formula; space group; theory; Co-site bond length averaged over the 6 nearest neighbours [Å]
CoPSe4; C2/m; r2SCAN+rVV10; 2.367
H4CoO2F2; C2/m; r2SCAN+rVV10; 2.051